Within r²SCAN+U, V7ZnO17 (P2, monoclinic) is found to have a crystal density of 3.13 g/cm3 and an energy above the convex hull of competing phases of 18 meV atom⁻¹.
ReNbO6 (P-42_1m, tetragonal) (spin polarisation off) was studied in r²SCAN+rVV10, where its crystal density equals 6.46 g/cm3 and its E_coh equals 6.20 eV per atom.
Within DFT (r2SCAN), Zr(CN2)2 (P42/mnm) is found to have a crystal density of 2.32 g/cm3 and an E_coh of 6.27 eV per atom.
Ag8C31N24S (P1, triclinic) was studied in r²SCAN+D4, where its crystal density equals 2.74 g/cm3 and its energy above the convex hull of competing phases equals 536 meV atom⁻¹.
Sr2MnSn2O8 (C2/m) was studied in r²SCAN+U, where its crystal density equals 5.44 g/cm3 and its energy above the convex hull of competing phases equals 26 meV atom⁻¹.
ordered Ge0.125Si0.875 (P-43m, cubic) was studied in DFT (r2SCAN), where its crystal density equals 2.73 g/cm3, its energy above the convex hull of competing phases equals 4 meV atom⁻¹ and its E_coh equals 4.57 eV per atom.
SrScRh3Sn2 (P4/nmm) was studied in r²SCAN+rVV10, where its crystal density equals 8.03 g/cm3, its energy above the convex hull of competing phases equals -11 meV atom⁻¹, its E_coh equals 5.23 eV per atom and its electronic density of states at the Fermi level N(E_F) equals 0.28 per eV per atom.
Within DFT (r2SCAN), AlCdKP2 (P2/m, monoclinic) is found to have a crystal density of 3.36 g/cm3, an energy above the convex hull of competing phases of -9 meV atom⁻¹ and an E_coh of 3.05 eV per atom.
Within r²SCAN+rVV10, Sc7Lu2Cs3Te12 (C2/m, monoclinic) is found to have a crystal density of 5.82 g/cm3, an energy above the convex hull of competing phases of 18 meV atom⁻¹, an E_coh of 4.40 eV per atom and an electronic density of states at the Fermi level N(E_F) of 0.33 per eV per atom.
CuCaF4 (I4/mcm, tetragonal) was studied in r²SCAN+rVV10, where its crystal density equals 4.05 g/cm3, its energy above the convex hull of competing phases equals -14 meV atom⁻¹ and its E_coh equals 4.74 eV per atom.
Within r²SCAN+rVV10, Ba2HfO4 (I4/mmm) is found to have a crystal density of 7.41 g/cm3, an energy above the convex hull of competing phases of -9 meV atom⁻¹ and an E_coh of 6.71 eV per atom.
LiReO3 (Pccn) was studied in DFT (r2SCAN), where its crystal density equals 8.75 g/cm3, its energy above the convex hull of competing phases equals 96 meV atom⁻¹, its E_coh equals 5.35 eV per atom and its electronic density of states at the Fermi level N(E_F) equals 0.22 per eV per atom.
NaCl-type scandium phosphide was studied in DFT (r2SCAN), where its crystal density equals 3.35 g/cm3, its energy above the convex hull of competing phases equals -268 meV atom⁻¹, its E_coh equals 5.40 eV per atom and its electronic density of states at the Fermi level N(E_F) equals 0.10 per eV per atom. In experiments on ScP (Fm-3m), the density is 3.28 g/cm³ (X-ray) and the cohesive energy is 1062 kJ/mol (heats of formation).
Within r²SCAN+U, WSc2O6 (P4_2/mnm, tetragonal) is found to have a crystal density of 5.82 g/cm3.
Within DFT (r2SCAN), Ta3ZnSe6 (P6_322, hexagonal) is found to have a crystal density of 8.72 g/cm3, an energy above the convex hull of competing phases of 22 meV atom⁻¹, an E_coh of 4.92 eV per atom and an electronic density of states at the Fermi level N(E_F) of 0.31 per eV per atom.
Ge2WO2F6 (Pc, monoclinic) was studied in r²SCAN+rVV10, where its crystal density equals 4.96 g/cm3, its energy above the convex hull of competing phases equals 20 meV atom⁻¹ and its E_coh equals 4.90 eV per atom.